At the DFT-r2SCAN level, IrSbS (Pca21) (remark: signs depend on the cell's orientation) shows a NLO coefficient d33 of -1.74 pm/V.
At the DFT-r2SCAN level, Ag2Al2TeS3 (C2) (remark: signs depend on the cell's orientation) shows a NLO coefficient d16 of -0.31 pm/V.